[r²SCAN+rVV10] ordered Sr0.75Ca0.25Br1.5Cl0.5 [C2/m, #12]: Cl quadrupolar coupling constant CQ (absolute value) = 7.09 MHz, position of the highest-frequency peak in the chlorine NQR spectrum = 3.76 MHz
[r2SCAN] Mg4Ir3Cu intermetallic [I4/mmm, #139]: Cu quadrupolar coupling constant CQ (absolute value) = 3.57 MHz, position of the highest-frequency peak in the copper NQR spectrum = 1.79 MHz
[r²SCAN+rVV10] rubidium calcium cadmium arsenide (Rb2CaCdAs2) [P-4m2, #115]: Ca quadrupolar coupling constant CQ (absolute value) = 0.754 MHz, position of the highest-frequency peak in the calcium NQR spectrum = 0.161 MHz, Vzz at the Cd nucleus = 4.45 ×10²¹ V/m², EFG asymmetry (Cd) = 0.00, Vzz at the As nucleus = -17.3 ×10²¹ V/m², EFG asymmetry (As) = 0.73
[r2SCAN] Zr2MoAl3 intermetallic [R-3m, #166]: Mo quadrupolar coupling constant CQ (absolute value) = 3.23 MHz, position of the highest-frequency peak in the molybdenum NQR spectrum = 0.970 MHz, Vzz at the Al nucleus = -3.12 ×10²¹ V/m², EFG asymmetry (Al) = 0.01, Al quadrupolar coupling constant CQ (absolute value) = 11.1 MHz, position of the highest-frequency peak in the aluminum NQR spectrum = 3.32 MHz